According to r²SCAN, tetragonal Hf-Ru-Ag compound Hf3Ru2Ag [#123] has a reflectance trough wavelength of 410 nm and a reflectance at the dip minimum of 40 %.